formula	symmetry	method	density of states N(E) averaged over approximately E<sub>F</sub> ± 0.2 eV [states/eV per atom]	avg. Fermi velocity v<sub>F</sub> [10⁵ m/s]	polarization-averaged intraband plasma energy [eV]	product of resistivity and electron mean free path, averaged over directions [10⁻¹⁶ Ω m²]
V-Rh compound VRh<sub>3</sub>	Pm-3m, #221	DFT (PBEsol)	0.586	4.866	5.580	9.161